Computed values

| compound | space group | case | theory | remark | result |
|---|---|---|---|---|---|
| IrF6 adsorbed on O-precovered Ir(211) with 7.3 O atoms per nm² | - | 1.09 nm² cell | rev-vdW-DF2 | this method missed its lab check on clean surfaces; the layer rearranges into a higher form than its reference, and a lower one may exist; an adsorbed state may be short-lived; it binds differently on the clean surface | change in adsorption energy from the clean surface (positive if weaker) 1.35 eV |
| antipolar o-ZrO2 (201) film (Pbca, freestanding, 12 cation layers thick) | - | indexed on a 10.1 × 5.3 × 5.1 Å cell, bare | r²SCAN+rVV10 | the same calculation in HSE06 missed its lab check; the k-mesh can miss a band edge | ionisation energy (from the bulk band edge, mean of both faces) 6.31 eV |
| amorphous TiSi2O6 | - | one HCl molecule, at one cell's lowest site, centred 3.12 Å from the nearest atom of the undisturbed glass, closest contact H to O 2.18 Å | r²SCAN on r²SCAN+rVV10 geometries | not checked against measurements; a learned potential made the glass; bonds of the glass change; for the intact gas, which may also react with the glass; counted from a lower form of the glass | solution energy (from the free gas, negative if bound) -0.16 eV |
| aqueous [Cr(C2O4)(OH)(H2O)3] | - | octahedral, quartet, ligand bound by 2 carboxyl O; ligand, in any protonation state: oxalate | ωB97M-V/SMD//B3LYP-D4 with no outer waters | - | HOMO energy -9.904 eV; LUMO energy (may be a diffuse state) 0.585 eV; continuum solvation energy -257.2 kJ/mol; dipole moment 20.63 D |
| non-crystalline In–Ga–Zn oxide with [In]:[Ga]:[Zn] = 1:1:2 | - | H atom (neighbours Zn at 1.68 Å (which has 3 O), Zn at 1.81 Å (3 O); nearest O at 2.58 and 2.72 Å) at interstitial H (charge -1; as H on metal; nearest metals Zn at 1.7 Å, Zn at 1.8 Å, Zn at 2.8 Å, Zn at 3.0 Å and In at 3.0 Å) | HSE06 on r²SCAN geometries | such values missed their lab check, which had only other elements; a learned potential made the glass; usually not the lowest form at this charge | quadrupole coupling C_Q of ²H -0.037 MHz; field-gradient asymmetry η 0.88 |
| Si at a Ni site of the metastable coincidence interface joining the (110) face of NiAl to the N-terminated (000-1) face of wurtzite AlN | - | one solute atom per 0.93 nm², matched at 8:11 surface cells, rotated by 12.4°, AlN strained by 3.7% and -2.7% | r2SCAN meta-GGA | not checked against measurements; an idealized interface, with no sites tried inside the AlN; the clean interface may be only metastable; the conductor would break within itself first; the fracture surfaces are metastable; includes a transfer of charge that parted faces wouldn't have | free-surface segregation energy from a substitutional site in bulk NiAl (negative if bound) (solute on the AlN fracture surface) -6.07 eV |
| 3C-carborundum | F-43m | (V_C–P_Si) defect complex, 3C polytype, charge +2, spin 1/2, about C3v symmetry, nucleus: Si with 3 C at 1.84 to 1.86 Å, 3.27 Å from the atom with the most spin, mean of 3 alike | PBEsol on HSE06 geometries | the isotropic part lacks core polarization | isotropic ²⁹Si hyperfine coupling a -37.3 MHz; axial ²⁹Si hyperfine coupling b (A∥ = a + 2b) -7.32 MHz |
| C2H2 on clean monoclinic HfO2(-111) | - | coverage 0.76 per nm², intact | ωB97M-V//r²SCAN+rVV10 | - | adsorption energy (negative if bound) -1.18 eV |